When potassium sodium hexafluorosilicate [Pnma] is calculated with r2SCAN, the magnetization M is 0.00 μ_B/atom.
We ran r²SCAN+rVV10 on Sb3O2F5(111) [P2/c] and found that its E_surf is 0.37 J m-2.
We ran r2SCAN on La3CuN3 [P4/mmm] and found that its magnetization M is 0.00 μ_B/atom.
When Zn3TeS2(010) [Cc] is calculated with r2SCAN, the E_surf is 0.36 J m-2.